Within PBEsol, a (010) slab of triclinic Au2GeBi2 (P-1, no. 2) (slab thickness = 12.0 Å) is found to have a calculated energy band gap of 0.0 eV.